First-principles data

At the r²SCAN level, Sr5In9 (space group R-3m) (remark: metallic, and in good metals electrons carry most of the heat) shows a bulk-to-shear modulus ratio of 1.77, a longitudinal sound velocity of 3.39 km s⁻¹, a S-wave velocity V_S of 1.92 km s⁻¹, an average sound velocity of 2.14 km s⁻¹, a θ_D of 204 K and an amorphous limit of the lattice thermal conductivity of 0.41 W/m-K.